Calculated properties

trigonal BiUTiO6 [P-31c] | r²SCAN+U | magnetic moment 0.11 μB/atom
tetragonal NpOsPN [P4/nmm] | r2SCAN | magnetic moment 0.72 μB/atom